r2SCAN with HSE06 band edges predicts that hexagonal Al4SiC4 has a p type limit above valence band of 1.20 eV and a n type limit below conduction band of 0.80 eV.
r2SCAN+rVV10 with HSE06 band edges predicts that Cd4Te3S (Pmm2, #25) has a p type limit above valence band of -0.22 eV and a n type limit below conduction band of -0.51 eV.